| formula | symmetry | method | remark | result |
|---|---|---|---|---|
| Al4NAs2Sb | R3m | MS-PBEl | doubtful: it includes the strain energy of another functional's geometry | formation energy per atom -0.3 eV per atom |
| Mg2TaN3 | Cmce | SCAN+rVV10 | - | calculated E_g (direct) 2.125 eV |
| ordered Sn0.1Ge0.1Si0.8 | Imm2 | DFT-HSE06 | - | calculated energy gap 0.8 eV |
| CuHg2GaS4 | I-42m | PET-MAD-S 1.6 (machine-learned potential) | - | bulk modulus B 66 GPa |